Calculations on an O vacancy near the interface of amorphous HfO2 on monolayer WS2 (1.1 Å into the amorphous HfO2 from interface 1, at a site bonded to 2 Hf) with HISS (remark: one site in one model; one charge is only metastable; the defect moves or rebonds away from this site; a lower structure may be missing; the same calculation in HSE06 missed its lab check) yield a CTL (+2/+1) referenced to the VBM of single-layer WS2 of 3.65 eV.